DFT results

compound; space group; case; theory; remark; result
NbS2H; -; sheet; GGA-PBEsol; -; ionisation energy 6.7 eV
In2Ga4P5Sb; Cm; Sn substituting for Ga (site 4 of 4), 1 in 12; HSE; -; "theoretical maximum bandgap in the neighbourhood of the Fermi energy 0.934 eV; theoretical electronic gap between occupied and empty levels 0.000 eV"
Pd6Al5; C2/m; -; r²SCAN; -; electronic density of states near the Fermi level (within about 0.4 eV) 0.364 states/eV per atom
CuAl2-type BCr2; -; substitutional Ga impurity at the B site (Ga(B)), 1/8 substitution; GGA-PBEsol; -; electronic density of states near the Fermi level (within about 0.4 eV) 0.875 states/eV per atom
CaIn4La2Sr; R-3m, rhombohedral; substitutional Ag impurity at the In site (Ag(In)) (14-fold site), 1/16 substitution; r²SCAN; -; electronic density of states near the Fermi level (within about 0.4 eV) 0.618 states/eV per atom
Pd7V5; C2/m, monoclinic; -; PET-OMat-S (machine-learned potential); -; B0 173 GPa
MnCu3Al6; P3m1; -; HSE; -; theoretical energy band gap 0.0 eV
Ga2Mg6N; Fm-3m, cubic; -; GGA-PBEsol; -; B0 56 GPa
BaVF6; R-3m; (11-20) surface, 7.4 Å film; HSE; -; highest spin moment of any atom 0.822 Bohr magnetons
triclinic BiO4Ta; -; substitutional Pt impurity at the Bi site (Pt(Bi)) (site 2 of 2), 1/4 substitution; PBEsol+SOC; doubtful: the moment doesn't fit the electron count, so bands are partly filled on this k-mesh; "total spin magnetic moment of the cell 0.565 Bohr magnetons; highest spin moment of any atom 0.267 Bohr magnetons; maximum absolute local orbital moment 0.221 Bohr magnetons"
Bi2PdSn3Sr3; P31m, trigonal; neutral Sn vacancy defect (Vac(Sn)), 27-atom supercell; DFT-LDA; -; electronic density of states near the Fermi level (within about 0.4 eV) 0.436 states/eV per atom
CuI2Br; P21/m; -; DFT-LDA; -; theoretical energy band gap 0.4 eV
TaIrZn2; I-4m2; (100) surface, 8.3 Å film; vdW-DF-C09; -; work function 4.2 eV
Lu5Tl3; P63/mcm, hexagonal; neutral O at an interstitial site (O(i)), 32-atom supercell; HSE; -; electronic density of states near the Fermi level (within about 0.4 eV) 0.590 states/eV per atom
A15 Nb3Pt; Pm-3n, cubic; substitutional W impurity at the Pt site (W(Pt)), 1/8 substitution; GGA-PBEsol; -; substitutional energy 1.2 eV
AlCrFeW; F-43m, cubic; neutral Al-on-W antisite defect (Al(W)), 32-atom supercell; DFT-LDA; -; "electronic density of states near the Fermi level (within about 0.4 eV) 0.982 states/eV per atom; spin polarisation of the electronic states near the Fermi level -41.32 %; total spin magnetic moment of the cell 10.69 Bohr magnetons; highest spin moment of any atom 1.316 Bohr magnetons"
Fe3Al; P63/mmc; (0001) surface, 10.3 Å film; r²SCAN; -; work function 4.9 eV
Cd3S3TeZn; R3m, rhombohedral; (11-20) slab, film thickness 8.3 Å; PBEsol+D3(BJ); -; electron affinity χ 4.5 eV
ordered W0.25Mo0.75Se2; P-6m2, hexagonal; substitutional Sb impurity at the W site (Sb(W)), 1/4 substitution; r²SCAN+D3(BJ); -; "unit-cell edge length a 3.346 Å; lattice parameter c 25.87 Å; mean dopant–neighbour distance over the 6 closest atoms 2.655 Å; volumetric strain based on volume per atom 2.075 %"
BrRhTe; C2/m, monoclinic; two-dimensional crystal, N = 2 layers; HSE06+D3; -; theoretical energy band gap 1.7 eV
CoSTe; -; substitutional B impurity at the S site (B(S)) in a sheet, 1/12 substitution; r²SCAN; -; substitutional energy 2.5 eV
GeScSe3; Cmc21, orthorhombic; two-dimensional crystal, 1-layer-thick film; r²SCAN+rVV10; doubtful; work function 5.8 eV
Ti2NbMoC4; R-3m; -; r²SCAN+SOC; -; electronic density of states near the Fermi level (within about 0.2 eV) 0.369 states/eV per atom
C2MgSnTi4; P-6m2, hexagonal; substitutional Sb impurity at the Sn site (Sb(Sn)), 1/4 substitution; optB88-vdW; -; electronic density of states near the Fermi level (within about 0.4 eV) 0.621 states/eV per atom